Simulation summary

r²SCAN predicts that Cd1 Cu2 Ge1 S2 Te2 in Fmm2 has a density ρ of 5.470 g/cm3, a nearest-neighbor distance averaged over all atoms of 2.416 angstrom, an a-axis lattice constant of 8.240 angstrom, a cell length b of 8.285 angstrom, a c lattice constant of 11.23 angstrom and a mean Cu-site bond distance (CN = 4) of 2.449 angstrom. r²SCAN gives Ag1 Cu2 Ir1 in P2/m a density ρ of 12.91 g/cm3, a nearest-neighbor distance averaged over all atoms of 2.644 angstrom, an a-axis lattice constant of 4.600 angstrom, a cell length b of 2.644 angstrom, a c lattice constant of 4.864 angstrom and a conventional-cell β of 111.7 deg. r²SCAN predicts that TiSiO4 in C2221 has a density ρ of 1.893 g/cm3, a nearest-neighbor distance averaged over all atoms of 1.648 angstrom, an a-axis lattice constant of 7.890 angstrom, a cell length b of 7.890 angstrom, a c lattice constant of 7.890 angstrom and a mean Ti-site bond distance (CN = 4) of 1.798 angstrom. r²SCAN gives Br5 Cs2 O1 Ta1 in I4mm a density ρ of 4.557 g/cm3, a nearest-neighbor distance averaged over all atoms of 2.675 angstrom, an a-axis lattice constant of 7.483 angstrom, a c lattice constant of 11.22 angstrom and a mean Br NN distance of 2.624 angstrom. r²SCAN gives Zr2TiRh in P4/mmm a density ρ of 7.353 g/cm3, a nearest-neighbor distance averaged over all atoms of 2.872 angstrom, an a-axis lattice constant of 3.293 angstrom, a c lattice constant of 6.941 angstrom and a mean Rh-site bond distance (CN = 12) of 2.990 angstrom. r²SCAN predicts that LaO2 in I41/amd has a density ρ of 4.581 g/cm3, a nearest-neighbor distance averaged over all atoms of 2.337 angstrom, an a-axis lattice constant of 4.405 angstrom, a c lattice constant of 12.77 angstrom and a closest interatomic contact involving lanthanum of 2.337 angstrom. r²SCAN gives In2Al2AsBi3 in P3m1 a density ρ of 6.249 g/cm3, a nearest-neighbor distance averaged over all atoms of 2.695 angstrom, an a-axis lattice constant of 4.511 angstrom, a c lattice constant of 14.86 angstrom and a mean Bi-site bond distance (CN = 4) of 2.809 angstrom. r²SCAN predicts that ordered Ti3Ge0.5Si0.5 in P-6m2 has a density ρ of 5.137 g/cm3, a nearest-neighbor distance averaged over all atoms of 2.755 angstrom, an a-axis lattice constant of 5.649 angstrom, a c lattice constant of 4.538 angstrom and a mean Ge-site bond distance (CN = 12) of 2.799 angstrom. r²SCAN gives Cs1 Cu3 S2 in P-3m1 a density ρ of 3.931 g/cm3, a nearest-neighbor distance averaged over all atoms of 2.395 angstrom, an a-axis lattice constant of 5.315 angstrom and a mean S-site bond distance (CN = 3) of 2.160 angstrom. r²SCAN predicts that Fr1 Hg1 Na1 S2 in I-4m2 has a density ρ of 5.889 g/cm3, a nearest-neighbor distance averaged over all atoms of 2.901 angstrom, an a-axis lattice constant of 4.457 angstrom, a c lattice constant of 14.50 angstrom and a mean Na-site bond distance (CN = 4) of 2.673 angstrom. r²SCAN predicts that In1 Zn2 Zr3 in P4/mmm has a density ρ of 7.371 g/cm3, a nearest-neighbor distance averaged over all atoms of 2.920 angstrom, an a-axis lattice constant of 3.078 angstrom, a c lattice constant of 12.35 angstrom and a mean Zr-site bond distance (CN = 12) of 3.025 angstrom. r²SCAN predicts that Ge3 Hf1 O8 in P2/m has a density ρ of 7.182 g/cm3, a nearest-neighbor distance averaged over all atoms of 1.907 angstrom, an a-axis lattice constant of 4.511 angstrom, a cell length b of 2.963 angstrom, a c lattice constant of 9.070 angstrom and a conventional-cell β of 90.33 deg. HSE gives Ga1 In1 N6 Y4 in P2/m a density ρ of 6.502 g/cm3, a nearest-neighbor distance averaged over all atoms of 2.335 angstrom, an a-axis lattice constant of 5.855 angstrom, a cell length b of 3.386 angstrom, a c lattice constant of 8.040 angstrom and a conventional-cell β of 90.15 deg. r²SCAN predicts that BaPtF6 in R-3m has a density ρ of 6.304 g/cm3, a nearest-neighbor distance averaged over all atoms of 2.051 angstrom, an a-axis lattice constant of 7.489 angstrom, a c lattice constant of 7.263 angstrom and a mean Pt-site bond distance (CN = 6) of 1.943 angstrom. r²SCAN gives Cu2CdSiO4 in C2/m a density ρ of 5.934 g/cm3, a nearest-neighbor distance averaged over all atoms of 1.859 angstrom, an a-axis lattice constant of 11.36 angstrom, a cell length b of 2.877 angstrom, a c lattice constant of 5.723 angstrom and a conventional-cell β of 96.94 deg. r²SCAN predicts that B2 Ni1 Rh2 Sc1 in Cccm has a density ρ of 7.717 g/cm3, a nearest-neighbor distance averaged over all atoms of 2.276 angstrom, an a-axis lattice constant of 5.061 angstrom, a cell length b of 9.104 angstrom, a c lattice constant of 6.185 angstrom and an average distance from Rh to its 4 nearest neighbors of 2.157 angstrom. GGA-PBEsol gives Mn2VAl3 in P4/mmm a density ρ of 5.062 g/cm3, a nearest-neighbor distance averaged over all atoms of 2.608 angstrom, an a-axis lattice constant of 2.686 angstrom, a c lattice constant of 10.99 angstrom and a mean V-site bond distance (CN = 8) of 2.710 angstrom. r²SCAN predicts that C1 Ge8 Pb1 in R3m has a density ρ of 5.970 g/cm3, a nearest-neighbor distance averaged over all atoms of 2.355 angstrom, an a-axis lattice constant of 3.959 angstrom, a c lattice constant of 49.20 angstrom and a mean Pb-site bond distance (CN = 4) of 2.642 angstrom. GGA-PBEsol gives Hg1 O1 Sb1 Se1 in C2 a density ρ of 8.227 g/cm3, a nearest-neighbor distance averaged over all atoms of 2.331 angstrom, an a-axis lattice constant of 5.421 angstrom, a cell length b of 5.466 angstrom, a c lattice constant of 11.64 angstrom and a conventional-cell β of 102.5 deg. r²SCAN predicts that Be1 Mg3 Te4 in I-42m has a density ρ of 4.006 g/cm3, a nearest-neighbor distance averaged over all atoms of 2.601 angstrom, an a-axis lattice constant of 6.278 angstrom, a c lattice constant of 12.46 angstrom and a mean distance between the Te site and its first-shell neighbors of 2.484 angstrom. r²SCAN predicts that Al6 Ru1 Zn2 in P-62m has a density ρ of 4.797 g/cm3, a nearest-neighbor distance averaged over all atoms of 2.580 angstrom, an a-axis lattice constant of 7.166 angstrom, a c lattice constant of 3.065 angstrom and a mean Zn-site bond distance (CN = 9) of 2.694 angstrom. r²SCAN gives B1 In3 N3 P1 in Amm2 a density ρ of 6.013 g/cm3, a nearest-neighbor distance averaged over all atoms of 1.911 angstrom, an a-axis lattice constant of 3.497 angstrom, a cell length b of 6.840 angstrom, a c lattice constant of 9.891 angstrom and an average distance from In to its 3 nearest neighbors of 2.169 angstrom. r²SCAN predicts that tricopper diphosphide in P-4m2 has a density ρ of 6.109 g/cm3, a nearest-neighbor distance averaged over all atoms of 2.320 angstrom, an a-axis lattice constant of 3.453 angstrom, a c lattice constant of 5.760 angstrom and a mean distance between the Cu site and its first-shell neighbors of 2.403 angstrom. GGA-PBEsol predicts that As1 Ba1 Cd1 H1 in P4/nmm has a density ρ of 6.140 g/cm3, a nearest-neighbor distance averaged over all atoms of 2.695 angstrom, an a-axis lattice constant of 4.412 angstrom, a c lattice constant of 9.049 angstrom and a mean Cd-site bond distance (CN = 4) of 2.775 angstrom.